r2SCAN on r2SCAN+rVV10 geometries run on free-standing (011) slab of monoclinic (P21/c) HfO2 with 8 cation layers, double-sided NH3 adsorption, 3 per side per 37 Å² cell (remark: not checked against measurements; sensitive to the arrangement of H) finished: abs. face-to-face vacuum-level offset = 0.11 eV
LDA on r2SCAN+rVV10 geometries run on a free-standing (001) film of 6 cation layers cut from β (C2/m) Ga2O3, indexed on a 12.2 × 3.0 × 5.8 Å cell, 2×1 cell, with 2 NH3 taken up on each face per 37 Å² cell (remark: not checked against measurements; sensitive to the arrangement of H) finished: abs. face-to-face vacuum-level offset = 0.42 eV
PBEsol on r2SCAN+rVV10 geometries run on vacuum-separated ZrO2 (100) slab containing 8 cation planes and constructed from the tetragonal structure (space group P42/nmc), indices for (a, b, c) = (3.6, 3.6, 5.2) Å, 4 H2O(ads) per 37 Å² on each side (remark: not checked against measurements; some molecules are loosely bound and turn easily; sensitive to the arrangement of H) finished: abs. face-to-face vacuum-level offset = 0.01 eV
HSE06 on r2SCAN+rVV10 geometries run on freestanding rutile-type TiO2 (P42/mnm) nanosheet with (110) faces and a thickness of 4 cation layers, double-sided adsorption, 1 H2O per side per (2×1) cell of 38 Å² (remark: not checked against measurements; sensitive to the arrangement of H) finished: abs. face-to-face vacuum-level offset = 0.01 eV, IE shift vs. bare film (from bulk Ev, avg. of both faces) = -1.14 eV
r2SCAN+rVV10 run on vacuum-separated Hf0.5Zr0.5O2 (110) slab containing 6 cation planes and constructed from the tetragonal structure (space group P42/nmc), orientation given in the axes of a 3.6 × 3.6 × 5.2 Å cell, Hf planes alternating with Zr planes, 1 NH3 per surface, in-plane cell area 26 Å² (remark: not checked against measurements; it may have no barrier to the lower form; sensitive to the arrangement of H; only metastable) finished: abs. face-to-face vacuum-level offset = 0.00 eV, IE shift vs. bare film (from bulk Ev, avg. of both faces) = -1.46 eV
PBEsol on r2SCAN+rVV10 geometries run on unsupported ultrathin film of alpha-phase Al2O3 (corundum, R-3c) consisting of 8 cation layers parallel to (01-12), indices for (a, b, c) = (4.8, 4.8, 13.0) Å, 1 HCl(ads) per 24 Å² on each side (remark: not checked against measurements; sensitive to the arrangement of H) finished: abs. face-to-face vacuum-level offset = 0.00 eV